formula	space group	case	method	magnitude of the slip vector [Å]
zirconium	P63/mmc	γ-line for a rigid shift of 1/3[1-100] on the (0001) plane	r2SCAN meta-GGA	1.873
elemental rhodium	Fm-3m	γ-line for a rigid shift of 1/6[11-2] on the (111) plane, under 2% compressive biaxial strain in the plane	r2SCAN meta-GGA	1.521
CoSi2	Fm-3m	slip by [100] on (001), between atomic planes 1.33 Å apart	r2SCAN meta-GGA	5.316
CoAl	Pm-3m	slip by 1/2[1-11] on (110)	r2SCAN meta-GGA	2.445
ruthenium monoaluminide	Pm-3m	γ-line for a rigid shift of 1/2[11-1] on the (112) plane	r2SCAN meta-GGA	2.584
SnO2	P42/mnm	slip by [110] on (001), between atomic planes 1.60 Å apart	r2SCAN meta-GGA	6.731
cadmium monosulfide	P63mc	γ-line for a rigid shift of 1/3[-12-10] on the (10-10) plane, between atomic planes 1.20 Å apart, between its closer planes	r2SCAN meta-GGA	4.164
CuPd	Pm-3m	[001](110) slip	r2SCAN meta-GGA	2.980
boron nitride	F-43m	γ-line for a rigid shift of 1/6[11-2] on the (111) plane, in the glide set, with 10×10²⁰ free electrons per cm³	r2SCAN meta-GGA	1.474
aluminum monophosphide	F-43m	γ-line for a rigid shift of 1/2[1-10] on the (111) plane, in the glide set	r2SCAN meta-GGA	3.874
tungsten silicide	I4/mmm	[100](011) slip, between atomic planes 1.00 Å apart, under 3% tensile strain along the plane's normal, counting the work against that constant stress	r2SCAN meta-GGA	3.211
moly disilicide	I4/mmm	γ-line for a rigid shift of 1/2[1-11] on the (110) plane, between atomic planes 2.25 Å apart, under 2% tensile biaxial strain in the plane	r2SCAN meta-GGA	4.608
osmium	P63/mmc	γ-line for a rigid shift of 1/3[1-100] on the (0001) plane, under 3% compressive strain along the plane's normal, counting the work against that constant stress	r2SCAN meta-GGA	1.581
copper	Fm-3m	γ-line for a rigid shift of 1/6[11-2] on the (111) plane, under 2% compressive biaxial strain in the plane	r2SCAN meta-GGA	1.431
carbon	Fd-3m	γ-line for a rigid shift of 1/6[11-2] on the (111) plane, in the glide set, with 2×10²⁰ free electrons per cm³	r2SCAN meta-GGA	1.453
Mg	P63/mmc	slip by 1/3[1-100] on (0001)	r2SCAN meta-GGA	1.836
elemental tin	I41/amd	γ-line for a rigid shift of 1/2[1-11] on the (110) plane	r2SCAN meta-GGA	4.456
columbium	Im-3m	γ-line for a rigid shift of 1/2[1-11] on the (110) plane, under 3% tensile strain along the plane's normal, counting the work against that constant stress	r2SCAN meta-GGA	2.861
wolfram	Im-3m	[001](110) slip	r2SCAN meta-GGA	3.169
indium monophosphide	F-43m	γ-line for a rigid shift of 1/6[11-2] on the (111) plane, in the glide set, with 10×10²⁰ free electrons per cm³	r2SCAN meta-GGA	2.412
titanium monoaluminide	P4/mmm	γ-line for a rigid shift of 1/2[1-10] on the (111) plane, under 2% compressive biaxial strain in the plane	r2SCAN meta-GGA	2.756
cadmium(II) telluride	F-43m	γ-line for a rigid shift of 1/6[11-2] on the (111) plane, in the glide set, with 2×10²⁰ free electrons per cm³	r2SCAN meta-GGA	2.677
ZnS	F-43m	slip by 1/2[1-10] on (111), in the shuffle set	r2SCAN meta-GGA	3.812
Ag3Sn	Pmmn	[001](010) slip, between atomic planes 2.40 Å apart, axes b < c < a	r2SCAN meta-GGA	5.199